vacancy-compensated Na-doped Pca2₁ Hf0.5Zr0.5O2, Na on 6.25% of cation sites and vacancies on 4.69% of O sites, stress-free, Hf15Zr15Na2O61 SQS supercell, one configuration by r²SCAN+rVV10 => mean net Bader charge of Na 0.88 e, mean net Bader charge of Hf 2.72 e, mean net Bader charge of Zr 2.68 e, mean net Bader charge of O -1.36 e
excess argon atom in a-TiN, in one cell, at the most stable site, with nearby atoms Ti 2.68, Ti 2.71, N 2.76, N 2.77, Ti 2.82, Ti 2.89, N 2.93, N 2.94, N 3.06, N 3.07, Ti 3.23, Ti 3.36, Ti 3.37 Å away, without zero-point energy by RPBE on rescaled r²SCAN geometries (remark: not checked against measurements; a site's energy may be too low, if the glass itself settled; a most stable site has a host atom moved to another place, and a lower one may have been missed; a learned potential made the glass) => E_s at the lowest-energy site per atom, relative to gas-phase Ar 3.26 eV
low-cristobalite SiO2(101) (single-silanol coverage: 4.9 nm⁻²), band of the Si-O stretch of O bonded to Hf and Si (mixed with the Hf-O stretch of O bonded to Hf and Si; one mode per cell) at the reacting site after the step O-HfCl3* + H2O2 → O-HfCl2(OOH)* + HCl (earlier: HfCl4 binds at O-H and loses Cl as HCl), 1.6 nm² surface cell by rev-vdW-DF2 (remark: the product may have lower forms) => mean bond length ⟨r⟩ of the stretching bonds 1.632 Å
bare Ta(110), ordered monolayer of the carboxylic acid C13H10O2 (R-COOH → RCOO* + ½ H2, R = biphenyl-4-yl), 3.72 molecules per nm², 2 per cell by optB88-vdW on rev-vdW-DF2 geometries (remark: this kind of calculation missed its lab check; such changes were mostly too negative; noisy by about 0.05 eV; a carboxylate has bent over, and binds through its carbon too) => work function change upon coating -1.22 eV